| formula | space group | method | shear modulus [GPa] | Young's modulus [GPa] |
|---|---|---|---|---|
| TaRe | Pm-3m | r2SCAN meta-GGA | 160 | 407 |
| B2 TiFe | - | r2SCAN meta-GGA | 117 | 295 |